Computed values

Calculations on Zn3PrBi2 in No. 164 with SOGGA yield a near-Fermi-level density of states (DOS, window half-width ≈ 0.2 eV) of 1.583 states/eV per atom, a spin polarization near the Fermi level of 78.86 % and a maximum site-projected spin moment of 2.102 Bohr magnetons.
Calculations on Sr2IrO4 in No. 139 with DFT (LDA) yield a near-Fermi-level density of states (DOS, window half-width ≈ 0.2 eV) of 0.498 states/eV per atom and a maximum site-projected spin moment of 0.000 Bohr magnetons. Experimentally, Sr2IrO4 (I41/acd) has an ordered moment of 0.3 μB (for Ir).
With PBEsol+SOC, we obtain for CaPdSnGe in No. 160 a near-Fermi-level density of states (DOS, window half-width ≈ 0.2 eV) of 0.431 states/eV per atom and an average vF of 5.308 10⁵ m/s.
With optB88-vdW, we obtain for NiRh2Ti3 in P-3m1 (on the lattice of NiRh2Al3) a near-Fermi-level density of states (DOS, window half-width ≈ 0.2 eV) of 1.106 states/eV per atom.
With N12, we obtain for NbZr2SiC4 in No. 156 (at the lattice parameters of NbTi2SiC4) a near-Fermi-level density of states (DOS, window half-width ≈ 0.2 eV) of 0.311 states/eV per atom.
With r²SCAN+D3(BJ), we obtain for AuAg6 in No. 166 (at a pressure of 5 GPa) a near-Fermi-level density of states (DOS, window half-width ≈ 0.2 eV) of 0.262 states/eV per atom.
Calculations on SrCo4P3 in No. 123 with HSEsol yield a near-Fermi-level density of states (DOS, window half-width ≈ 0.2 eV) of 0.249 states/eV per atom.
Calculations on MoNi7 in No. 187 (under biaxial strain of -0.5% in the (0001) plane) with DFT (PBEsol) yield a near-Fermi-level density of states (DOS, window half-width ≈ 0.2 eV) of 1.146 states/eV per atom, an elastic strain energy of 0.887 meV/atom and a mean biaxial stress (tension positive) of -2.377 GPa.
With DFT (r2SCAN), we obtain for La3CP in No. 63 a near-Fermi-level density of states (DOS, window half-width ≈ 0.2 eV) of 0.856 states/eV per atom, a VRH shear modulus G of 32.22 GPa, an isotropic Young's modulus in the Voigt–Reuss–Hill (VRH) scheme of 81.64 GPa, a Poisson's ratio from the Hill-averaged bulk and shear moduli of 0.267, an isotropic aggregate VP of 4.059 km s⁻¹ and a S-wave velocity of the polycrystalline material of 2.289 km s⁻¹.
With rVV10, we obtain for rock-salt TaC in No. 225 (under biaxial strain of -1.2% in the (111) plane) a near-Fermi-level density of states (DOS, window half-width ≈ 0.2 eV) of 0.315 states/eV per atom, an average vF of 9.527 10⁵ m/s, an elastic strain energy of 6.532 meV/atom and a mean biaxial stress (tension positive) of -7.566 GPa.
With DFT (PBEsol), we obtain for FeCoPt5 in No. 160 (uniaxial strain ∥ [0001]: +0.5%) a near-Fermi-level density of states (DOS, window half-width ≈ 0.2 eV) of 1.008 states/eV per atom, a spin polarization near the Fermi level of -22.06 %, a maximum site-projected spin moment of 2.923 Bohr magnetons, an elastic strain energy of 0.272 meV/atom and a uniaxial tensile stress (negative in compression) of 1.530 GPa.
With DFT (PBEsol), we obtain for Al3Mo2Cu in P4/mmm (+2% biaxial strain in the (001) plane, other dimensions held) a near-Fermi-level density of states (DOS, window half-width ≈ 0.2 eV) of 0.564 states/eV per atom, an elastic strain energy of 11.00 meV/atom and a mean biaxial stress (tension positive) of 5.801 GPa.
Calculations on In2Cu3 in R-3m with r²SCAN+rVV10 yield a near-Fermi-level density of states (DOS, window half-width ≈ 0.2 eV) of 0.346 states/eV per atom.
Calculations on CaGa2Sb in No. 123 with DFT (LDA) yield a near-Fermi-level density of states (DOS, window half-width ≈ 0.2 eV) of 0.414 states/eV per atom.
With rVV10, we obtain for Ga2SeTe2 in No. 166 (at the lattice parameters of Sb2SeTe2) a near-Fermi-level density of states (DOS, window half-width ≈ 0.2 eV) of 0.612 states/eV per atom, a stiffness matrix element C11 of -51.26 GPa, a stiffness matrix element C12 of 102.7 GPa, a stiffness matrix element C13 of -1.82 GPa, a stiffness matrix element C33 of -10.30 GPa and a stiffness matrix element C44 of 0.95 GPa.
Calculations on Pt3PdGe4 in No. 6 (at the lattice parameters of Pt3NiGe4) with DFT (LDA) yield a near-Fermi-level density of states (DOS, window half-width ≈ 0.2 eV) of 0.260 states/eV per atom.
Calculations on SrVS3 in No. 221 (at the lattice parameters of SrSiS3) with DFT (PBEsol) yield a near-Fermi-level density of states (DOS, window half-width ≈ 0.2 eV) of 0.573 states/eV per atom, a spin polarization near the Fermi level of 7.15 %, a VRH shear modulus G of 28.09 GPa, an isotropic Young's modulus in the Voigt–Reuss–Hill (VRH) scheme of 76.19 GPa, a stiffness matrix element C11 of 115.1 GPa and a stiffness matrix element C12 of 74.81 GPa.
Calculations on Zr3Co2Cu3 in No. 189 (uniaxial strain ∥ [0001]: -0.75%) with DFT (LDA) yield a near-Fermi-level density of states (DOS, window half-width ≈ 0.2 eV) of 0.896 states/eV per atom.
With OFR2, we obtain for Ru2IrCo3Ni2 in Pmmm (+1.5% biaxial strain in the (001) plane, other dimensions held) a near-Fermi-level density of states (DOS, window half-width ≈ 0.2 eV) of 1.108 states/eV per atom, a spin polarization near the Fermi level of -8.39 % and a maximum site-projected spin moment of 1.758 Bohr magnetons.
Calculations on UFeGa5 in No. 123 (+3% strain along [110], no Poisson relaxation) with DFT (PBEsol) (remark: doubtful) yield a near-Fermi-level density of states (DOS, window half-width ≈ 0.2 eV) of 0.891 states/eV per atom, a spin polarization near the Fermi level of 10.54 %, a maximum site-projected spin moment of 1.375 Bohr magnetons, an elastic strain energy of 8.305 meV/atom and a uniaxial tensile stress (negative in compression) of 5.047 GPa.
With DFT (PBEsol), we obtain for Y2V2CSi2 in No. 12 a near-Fermi-level density of states (DOS, window half-width ≈ 0.2 eV) of 0.792 states/eV per atom.
Calculations on Fe3Ga in No. 71 with DFT (PBEsol) yield a near-Fermi-level density of states (DOS, window half-width ≈ 0.2 eV) of 0.767 states/eV per atom, an average vF of 2.955 10⁵ m/s, a spin polarization near the Fermi level of -22.15 % and a maximum site-projected spin moment of 2.244 Bohr magnetons. Experimentally, Fe3Ga (Fm-3m) has an ordered moment of 2.18 μB (for Fe, 298 K, site D).
Calculations on RuCu8 in No. 139 with DFT (LDA) yield a near-Fermi-level density of states (DOS, window half-width ≈ 0.2 eV) of 0.677 states/eV per atom.
With PBEsol+SOC, we obtain for Sc3CoIn2 in No. 123 (at a pressure of 10 GPa) a near-Fermi-level density of states (DOS, window half-width ≈ 0.2 eV) of 0.583 states/eV per atom and a maximum magnitude of the site-projected orbital moment of 0.023 Bohr magnetons.